| compound | symmetry | case | theory | density of states within about 0.4 eV of the Fermi level [states/eV per atom] |
|---|---|---|---|---|
| orthorhombic U$_{4}$B$_{3}$C$_{5}$ | Pmm2 | Sc$_{\mathrm{U}}$ defect (site 1 of 4), Sc doping level: 12.5% | SOGGA11 | 1.002 |